tetragonal Fe₂BaPAs (100) surface [I4mm], 5.7 Å thin film; GGA-PBE (remark: doubtful); density of states within about 0.2 eV of the Fermi level 1.191 states/eV per atom
cubic Mg (311) surface [Fm3̄m], 5.4 Å thin film; WC (remark: doubtful); density of states within about 0.2 eV of the Fermi level 0.699 states/eV per atom
orthorhombic CuCo [Pmmn]; GGA-PBEsol; density of states within about 0.2 eV of the Fermi level 0.854 states/eV per atom; mean Fermi velocity 3.265 10⁵ m/s; spin polarisation near the Fermi level -63.07 %; largest spin moment on one atom 1.595 μB
tetragonal Cu₂Co (001) surface [I4/mmm], 16.9 Å thin film; RPBE; density of states within about 0.2 eV of the Fermi level 0.853 states/eV per atom; spin polarisation near the Fermi level -61.93 %; largest spin moment on one atom 1.698 μB
orthorhombic Co₂Fe (001) surface [Cmcm], 4.1 Å thin film; GGA-PBEsol; density of states within about 0.2 eV of the Fermi level 1.145 states/eV per atom; spin polarisation near the Fermi level -67.79 %; largest spin moment on one atom 2.686 μB
trigonal NbMnP₂ (101̄0) surface [P3̄m1], 11.5 Å thin film; optB86b-vdW; density of states within about 0.2 eV of the Fermi level 0.637 states/eV per atom; spin polarisation near the Fermi level -18.79 %; largest spin moment on one atom 2.910 μB
rock-salt ScN [Fm-3m]; LDA (VWN); density of states within about 0.2 eV of the Fermi level 0.029 states/eV per atom
orthorhombic CoTiSi (010) surface [Pnma], 7.3 Å thin film; LDA; density of states within about 0.2 eV of the Fermi level 0.952 states/eV per atom
orthorhombic Ni₂GeSi (110) surface [Pmm2], 4.6 Å thin film; PW91; density of states within about 0.2 eV of the Fermi level 0.402 states/eV per atom
orthorhombic SbVTe₄ (100) surface [Pmn2₁], 5.4 Å thin film; GGA-PBE; density of states within about 0.2 eV of the Fermi level 0.501 states/eV per atom
monoclinic Ni₂PtFe₃ [C2/m]; GGA-PBEsol; density of states within about 0.2 eV of the Fermi level 0.608 states/eV per atom; spin polarisation near the Fermi level -39.77 %; largest spin moment on one atom 2.652 μB
hcp Ag (112̄0) surface [P6₃/mmc], 7.3 Å thin film; LDA (remark: doubtful); density of states within about 0.2 eV of the Fermi level 0.252 states/eV per atom
epsilon-InAu₃; LDA; density of states within about 0.2 eV of the Fermi level 0.306 states/eV per atom
tetragonal Ni₂HfSi₂ (100) surface [I4/mmm], 9.3 Å thin film; WC; density of states within about 0.2 eV of the Fermi level 0.699 states/eV per atom
cubic In (001) surface [I4̄3d], 9.0 Å thin film; LDA (remark: doubtful); density of states within about 0.2 eV of the Fermi level 0.464 states/eV per atom
orthorhombic Ta₂PdSe₅ [Cmcm], nanosheet, thickness of 2 layers; r²SCAN+D3(BJ); density of states within about 0.2 eV of the Fermi level 0.143 states/eV per atom